Calculated properties

- ordered Cd0.75Zn0.25S (P-43m): DFT-r2SCAN calculated band gap 1.72 eV